Calculated properties

ruthenocene on a pristine ZrN(100) surface, molecular adsorption, coverage 0.73 nm⁻² by r²SCAN+rVV10 (remark: partly dissociated, with a bond stretched by over 18%) → shortest bond from adsorbate Ru to surface Zr 2.77 Å, shortest bond from adsorbate C to surface Zr 2.57 Å, shortest bond from adsorbate Ru to surface N 1.98 Å, maximum adsorption-induced Ru–C bond length change 1.575 Å, largest change in C–C bond distance upon adsorption -0.035 Å, maximum adsorption-induced C–H bond length change 0.012 Å